First-principles data

crystal  case  method  remark  charge state of lowest formation energy for EF at the WSe2 monolayer VBM [e]  lowest-energy charge state when the Fermi level is at the conduction band edge of the WSe2 monolayer [e]
interstitial O defect in the near-interface region of an amorphous HfO2/monolayer WSe2 stack  0.2 Å into the monolayer WSe2 from interface 1, bonded to 1 Hf + 1 Se at charge 0, bonded to 3 Hf at charge -2  HISS  one site in one model; shallow levels aren't counted; the defect moves or rebonds away from this site; its depth differs with its charge  0.00  -2
near-interfacial N-vacancy defect in a stack of hexagonal BN on single-layer WSe2  1.9 Å into the h-BN from interface 1, at a site bonded to 3 B  HSE06+D3(BJ)  one site in one model; shallow levels aren't counted; includes a wider rearrangement of the stack  1  0.00